crystal  space group  case  theory  result
AsPd2PtSr  C2/m, #12  Y at the Sr position, 1 out of 6  r²SCAN  lattice constant a 8.348 Å; lattice constant b 8.345 Å; lattice constant c 5.568 Å; mean distance from the doped site to its 16 nearest neighbours 3.290 Å; change in volume per atom -0.966 %
CoGe4Pt  R-3m, #166  Ga at the Pt position, 1 out of 4  r²SCAN  lattice constant a 4.009 Å; lattice constant c 21.37 Å; mean distance from the doped site to its 8 nearest neighbours 2.673 Å; change in volume per atom 1.154 %
FeSi2 (iron disilicide)  P4/mmm, #123  Pt at the Si position, 25% Pt doping  r²SCAN  lattice constant a 2.660 Å; lattice constant c 5.403 Å; mean distance from the doped site to its 5 nearest neighbours 2.515 Å; change in volume per atom 4.230 %
B2Co3Lu  P6/mmm, #191  Zr at the Lu position, 1 out of 6  r²SCAN  lattice constant a 4.913 Å; lattice constant c 2.969 Å; mean distance from the doped site to its 20 nearest neighbours 2.858 Å; change in volume per atom -0.414 %
InPtZnZr  F-43m, #216  -  r²SCAN  lattice constant a 6.590 Å; density 10.83 g/cm³; mean distance to the nearest neighbour 2.854 Å; shortest distance between two atoms 2.854 Å
WGe2  I4/mmm  Ti substituting for W, 1 in 9  r²SCAN  lattice constant a 3.325 Å; lattice constant c 8.210 Å; mean distance from the doped site to its 10 nearest neighbours 2.721 Å; change in volume per atom 0.420 %
Pt4Sr3Zn4  I-42m, #121  -  PBEsol  lattice constant a 7.742 Å; lattice constant c 7.742 Å
AsGa4P3  I-42m, #121  Zn at the Ga position, 12.5% Zn doping  r²SCAN  lattice constant a 5.478 Å; lattice constant c 11.07 Å; mean distance from the doped site to its 4 nearest neighbours 2.374 Å; change in volume per atom -0.410 %